Relaxed structures from a DFT study of the etch step (*Ge)3GeH + N2O(g) → (*Ge)2GeH-O-*Ge + N2(g) (N2O inserting O into the Ge-Ge back bond) on Ge(111), with one H on each top Ge atom

They can include metastable forms, forms that only their symmetry keeps from distorting, and reference structures, such as a clean host or a free molecule. Many lattices were held, and may come from another functional. Learned potentials proposed many of the starting structures, and made any amorphous part.

A slab (54 Ge, 18 H, 2 N and 1 O atoms), relaxed in r2SCAN+rVV10 with the first 27 atoms held:
75
Lattice="11.9997 0 0 -5.9999 10.3921 0 0 0 25" pbc="T T F"
H 0 0 6
H 4 0 6
H 8 0 6
H -2 3.464 6
H 2 3.464 6
H 6 3.464 6
H -4 6.928 6
H 0 6.928 6
H 4 6.928 6
Ge 0 0 7.541
Ge 4 0 7.541
Ge 8 0 7.541
Ge -2 3.464 7.541
Ge 2 3.464 7.541
Ge 6 3.464 7.541
Ge -4 6.928 7.541
Ge 0 6.928 7.541
Ge 4 6.928 7.541
Ge 0 2.309 8.358
Ge 4 2.309 8.358
Ge 8 2.309 8.358
Ge -2 5.773 8.358
Ge 2 5.773 8.358
Ge 6 5.773 8.358
Ge -4 9.237 8.358
Ge 0 9.237 8.358
Ge 4 9.237 8.358
Ge 0.001 2.305 10.795
Ge 4.002 2.309 10.797
Ge 8.001 2.307 10.796
Ge -1.999 5.771 10.794
Ge 2.002 5.771 10.798
Ge 6.002 5.771 10.799
Ge -3.997 9.235 10.795
Ge 0.001 9.235 10.795
Ge 4.001 9.235 10.795
Ge 2.004 1.151 11.613
Ge 6.003 1.152 11.615
Ge 10.001 1.152 11.618
Ge 0.002 4.614 11.612
Ge 4.004 4.617 11.626
Ge 8.004 4.615 11.616
Ge -1.997 8.079 11.618
Ge 2.003 8.08 11.613
Ge 6.004 8.08 11.615
Ge 10.006 1.15 14.061
Ge 2.009 1.151 14.057
Ge 6.007 1.15 14.06
Ge 0.005 4.617 14.055
Ge 4.01 4.622 14.076
Ge 8.011 4.62 14.06
Ge -1.99 8.083 14.061
Ge 2.01 8.079 14.052
Ge 6.008 8.079 14.055
Ge -1.99 3.459 14.846
Ge 2.004 3.459 14.837
Ge 6.016 3.459 14.842
Ge -3.992 6.928 14.848
Ge 0.013 6.925 14.844
Ge 4.01 6.935 14.849
Ge -5.989 10.386 14.842
Ge 2.008 10.384 14.844
Ge -1.991 10.391 14.85
H 4.011 0.002 16.399
H 1.968 3.444 16.387
H 6.05 3.446 16.392
H -1.985 3.463 16.397
H -3.999 6.926 16.398
H 0.024 6.922 16.395
H 4.01 6.96 16.39
H -5.983 10.38 16.393
H 2.007 10.375 16.394
O 3.985 4.642 18.037
N 4 3.483 18.27
N 4.013 2.375 18.487

A slab (54 Ge, 18 H, 2 N and 1 O atoms), relaxed in r2SCAN+rVV10 with the first 27 atoms held:
75
Lattice="11.9997 0 0 -5.9999 10.3921 0 0 0 25" pbc="T T F"
H 0 0 6
H 4 0 6
H 8 0 6
H -2 3.464 6
H 2 3.464 6
H 6 3.464 6
H -4 6.928 6
H 0 6.928 6
H 4 6.928 6
Ge 0 0 7.541
Ge 4 0 7.541
Ge 8 0 7.541
Ge -2 3.464 7.541
Ge 2 3.464 7.541
Ge 6 3.464 7.541
Ge -4 6.928 7.541
Ge 0 6.928 7.541
Ge 4 6.928 7.541
Ge 0 2.309 8.358
Ge 4 2.309 8.358
Ge 8 2.309 8.358
Ge -2 5.773 8.358
Ge 2 5.773 8.358
Ge 6 5.773 8.358
Ge -4 9.237 8.358
Ge 0 9.237 8.358
Ge 4 9.237 8.358
Ge 0.001 2.309 10.793
Ge 8.001 2.31 10.793
Ge 4.003 2.351 10.815
Ge -1.997 5.768 10.796
Ge 2.002 5.776 10.804
Ge 6.002 5.777 10.804
Ge -3.984 9.237 10.788
Ge -0.008 9.237 10.788
Ge 4.002 9.247 10.793
Ge 2.01 1.154 11.593
Ge 5.997 1.153 11.593
Ge 10.002 1.159 11.618
Ge 0.005 4.614 11.617
Ge 8.002 4.615 11.616
Ge -1.996 8.07 11.623
Ge 2.001 8.09 11.595
Ge 6.008 8.091 11.593
Ge 4.004 4.67 11.704
Ge 2.002 1.086 14.022
Ge 6.006 1.091 14.022
Ge 1.969 8.101 14.023
Ge 6.042 8.095 14.021
Ge 10.004 1.14 14.061
Ge 0.015 4.587 14.06
Ge 7.998 4.586 14.057
Ge -1.993 8.031 14.07
Ge 4.004 4.373 14.189
Ge -1.993 3.451 14.847
Ge -1.993 10.345 14.833
Ge -5.981 10.375 14.821
Ge 1.988 10.382 14.82
Ge 1.942 3.335 14.866
Ge 6.071 3.34 14.862
Ge 0.025 6.894 14.853
Ge 7.99 6.892 14.852
Ge 4.005 7.419 15.115
O 3.998 5.677 15.425
H 1.916 3.31 16.412
H 6.104 3.311 16.407
H -1.992 3.453 16.397
H 0.047 6.91 16.402
H 7.971 6.907 16.401
H -5.957 10.364 16.37
H -1.991 10.38 16.382
H 1.968 10.371 16.369
H 4.01 8.049 16.524
N 4.066 4.486 18.418
N 3.963 5.569 18.566

A slab (54 Ge, 18 H, 2 N and 1 O atoms), relaxed in r2SCAN+rVV10 with the first 27 atoms held:
75
Lattice="11.9997 0 0 -5.9999 10.3921 0 0 0 25" pbc="T T F"
H 0 0 6
H 4 0 6
H 8 0 6
H -2 3.464 6
H 2 3.464 6
H 6 3.464 6
H -4 6.928 6
H 0 6.928 6
H 4 6.928 6
Ge 0 0 7.541
Ge 4 0 7.541
Ge 8 0 7.541
Ge -2 3.464 7.541
Ge 2 3.464 7.541
Ge 6 3.464 7.541
Ge -4 6.928 7.541
Ge 0 6.928 7.541
Ge 4 6.928 7.541
Ge 0 2.309 8.358
Ge 4 2.309 8.358
Ge 8 2.309 8.358
Ge -2 5.773 8.358
Ge 2 5.773 8.358
Ge 6 5.773 8.358
Ge -4 9.237 8.358
Ge 0 9.237 8.358
Ge 4 9.237 8.358
Ge 0 2.309 10.796
Ge 3.998 2.305 10.799
Ge 7.997 2.306 10.796
Ge -2.004 5.771 10.795
Ge 2.001 5.768 10.798
Ge 5.995 5.77 10.799
Ge -4.002 9.234 10.795
Ge -0.003 9.233 10.793
Ge 4.001 9.237 10.796
Ge 1.999 1.15 11.615
Ge 6 1.149 11.614
Ge 10 1.153 11.616
Ge -0.002 4.617 11.613
Ge 4 4.612 11.628
Ge 7.998 4.616 11.615
Ge -2.001 8.079 11.614
Ge 2 8.08 11.608
Ge 6.001 8.08 11.615
Ge 2.001 8.08 14.046
Ge 6 1.147 14.056
Ge 2.001 1.153 14.058
Ge 10.002 1.151 14.06
Ge 0.002 4.616 14.057
Ge 4.002 4.616 14.077
Ge 8.005 4.616 14.059
Ge -1.996 8.08 14.057
Ge 6.008 8.08 14.056
Ge -1.995 3.46 14.845
Ge 1.999 3.46 14.848
Ge 6.009 3.455 14.84
Ge -3.993 6.924 14.844
Ge 0.007 6.925 14.84
Ge 4.004 6.935 14.833
Ge -5.996 10.387 14.843
Ge -1.999 10.388 14.844
Ge 2.003 10.385 14.84
H 1.981 3.448 16.396
H 6.039 3.419 16.389
H -1.992 3.46 16.395
H -3.985 6.928 16.392
H 0.017 6.927 16.39
H 3.986 6.976 16.376
H -5.994 10.382 16.394
H -1.993 10.388 16.394
H 2.004 10.377 16.391
O 4.028 4.616 18.062
N 5.028 5.226 18.218
N 5.985 5.809 18.358

A slab (54 Ge, 18 H, 2 N and 1 O atoms), relaxed in r2SCAN+rVV10 with the first 27 atoms held:
75
Lattice="11.9997 0 0 -5.9999 10.3921 0 0 0 25" pbc="T T F"
H 0 0 6
H 4 0 6
H 8 0 6
H -2 3.464 6
H 2 3.464 6
H 6 3.464 6
H -4 6.928 6
H 0 6.928 6
H 4 6.928 6
Ge 0 0 7.541
Ge 4 0 7.541
Ge 8 0 7.541
Ge -2 3.464 7.541
Ge 2 3.464 7.541
Ge 6 3.464 7.541
Ge -4 6.928 7.541
Ge 0 6.928 7.541
Ge 4 6.928 7.541
Ge 0 2.309 8.358
Ge 4 2.309 8.358
Ge 8 2.309 8.358
Ge -2 5.773 8.358
Ge 2 5.773 8.358
Ge 6 5.773 8.358
Ge -4 9.237 8.358
Ge 0 9.237 8.358
Ge 4 9.237 8.358
Ge 0.012 2.306 10.796
Ge 4.013 2.307 10.799
Ge 8.009 2.305 10.796
Ge -1.988 5.771 10.793
Ge 2.017 5.769 10.799
Ge 6.01 5.769 10.797
Ge -3.988 9.235 10.796
Ge 0.011 9.232 10.796
Ge 4.009 9.233 10.795
Ge 6.012 1.148 11.616
Ge 2.014 1.151 11.616
Ge 10.012 1.151 11.612
Ge 0.013 4.616 11.61
Ge 4.016 4.613 11.63
Ge 8.014 4.615 11.611
Ge -1.989 8.078 11.615
Ge 2.012 8.078 11.617
Ge 6.012 8.079 11.61
Ge 6.007 8.075 14.05
Ge 2.01 1.147 14.06
Ge 6.007 1.145 14.06
Ge 10.007 1.149 14.055
Ge 0.006 4.617 14.05
Ge 4.012 4.618 14.078
Ge 8.014 4.617 14.052
Ge -1.992 8.078 14.059
Ge 2.011 8.076 14.056
Ge -1.988 3.458 14.841
Ge 2.004 3.459 14.836
Ge 6.021 3.456 14.838
Ge -3.993 6.924 14.841
Ge 0.012 6.924 14.841
Ge 4.012 6.93 14.85
Ge -5.991 10.383 14.835
Ge 2.01 10.383 14.844
Ge -1.991 10.384 14.851
H -1.989 3.462 16.391
H 1.96 3.454 16.386
H 6.059 3.452 16.389
H 0.013 6.919 16.391
H 8.003 6.921 16.391
H 4.011 6.954 16.391
H -5.993 10.38 16.386
H -1.991 10.374 16.399
H 2.009 10.381 16.394
O 3.996 4.617 18.098
N 3.993 3.444 18.237
N 3.991 2.322 18.361

A slab (54 Ge, 18 H and 1 O atoms), relaxed in r2SCAN+rVV10 with the first 27 atoms held:
73
Lattice="11.9997 0 0 -5.9999 10.3921 0 0 0 25" pbc="T T F"
H 0 0 6
H 4 0 6
H 8 0 6
H -2 3.464 6
H 2 3.464 6
H 6 3.464 6
H -4 6.928 6
H 0 6.928 6
H 4 6.928 6
Ge 0 0 7.541
Ge 4 0 7.541
Ge 8 0 7.541
Ge -2 3.464 7.541
Ge 2 3.464 7.541
Ge 6 3.464 7.541
Ge -4 6.928 7.541
Ge 0 6.928 7.541
Ge 4 6.928 7.541
Ge 0 2.309 8.358
Ge 4 2.309 8.358
Ge 8 2.309 8.358
Ge -2 5.773 8.358
Ge 2 5.773 8.358
Ge 6 5.773 8.358
Ge -4 9.237 8.358
Ge 0 9.237 8.358
Ge 4 9.237 8.358
Ge -0.003 2.312 10.797
Ge 3.997 2.303 10.788
Ge 8.003 2.308 10.793
Ge -1.998 5.773 10.793
Ge 2.004 5.774 10.802
Ge 6.009 5.769 10.791
Ge -3.995 9.248 10.788
Ge 0.04 9.217 10.812
Ge 4.005 9.235 10.803
Ge 5.999 1.148 11.591
Ge 1.995 1.16 11.62
Ge 10 1.152 11.62
Ge 0.002 4.622 11.617
Ge 4.007 4.613 11.593
Ge 8.007 4.616 11.617
Ge -1.993 8.089 11.588
Ge 6.011 8.079 11.595
Ge 2.05 8.056 11.701
Ge 5.953 1.185 14.02
Ge 4.006 4.576 14.023
Ge -2.045 8.106 14.016
Ge 6.041 8.092 14.022
Ge 1.964 1.17 14.064
Ge 9.974 1.151 14.063
Ge -0.013 4.633 14.06
Ge 7.998 4.62 14.06
Ge 1.799 8.196 14.183
Ge 3.971 0.014 14.829
Ge 1.992 3.483 14.848
Ge 5.992 3.452 14.818
Ge 9.999 3.46 14.844
Ge -3.989 6.941 14.818
Ge 5.972 10.382 14.849
Ge 7.925 0.104 14.863
Ge -0.128 6.929 14.861
Ge 4.431 6.677 15.121
O 2.926 7.557 15.428
H 7.916 0.127 16.41
H 5.975 3.438 16.367
H -1.998 3.464 16.395
H 2.015 3.488 16.398
H -0.154 6.93 16.407
H -3.985 6.965 16.367
H -1.999 10.389 16.379
H 5.986 10.362 16.398
H 4.972 6.365 16.532
